Calculated properties

According to DFT-PBEsol, the (100) surface of LaAgCuGe2 [I-4m2] (4.3 Å film) has a surface energy of 1.25 J m⁻².
According to DFT-r2SCAN, orthorhombic PdPtLa<sub>2</sub>Mg<sub>4</sub> [Amm2] has a formation energy from the elements of -0.65 eV/atom.
According to rev-vdW-DF2, the (10-10) surface of La4AsTe3 [R-3m] (6.4 Å film) (remark: doubtful: it includes the strain energy of another functional's geometry) has a surface energy of 1.05 J m⁻².
At the PET-OMAD-S (machine-learned potential) level, a neutral vacancy on the Si sublattice (next to 5 Mo, 1 Si and 3 Zr) in monoclinic Mo<sub>3</sub>Zr<sub>2</sub>Si<sub>4</sub> [P2<sub>1</sub>/c] (36-atom supercell, referenced to the pure elements) shows a formation energy E<sub>f</sub> of 2.57 eV.